{"formula": "lithium iodide", "sg": "Fm3̄m, #225", "xc": "derived from the RPA on a second structure type (on r2SCAN's orbitals)", "magnitude of the RPA total-energy difference relative to the zincblende (B3) phase [meV per atom]": 12}